formula; symmetry; theory; result
EuNiZnAl₂; I4mm, no. 107; HISS; calculated band gap 0.0 eV
MgPb₃SeSTe₂; Pm, no. 6; MACE-MPA-0 (machine-learned potential); formation energy -0.5 eV/atom